Simulation summary

diamond cubic Si (Fd-3m), Ge on Si's site next to a vacancy of Si, charge +1, spin 1/2, about Cs symmetry, nucleus: Si with 3 Si at 2.34 to 2.37 Å, 3.86 Å from the atom with the most spin, mean of 2 alike | DD-PBE0 on HSE06 geometries (remark: sensitive to the k-mesh; rough, as it's sensitive to the k-mesh; the isotropic part lacks core polarization) | isotropic ²⁹Si hyperfine parameter A_iso: -22.6 MHz | ²⁹Si dipolar hyperfine coupling T (A∥ = a_iso + 2T): -2.06 MHz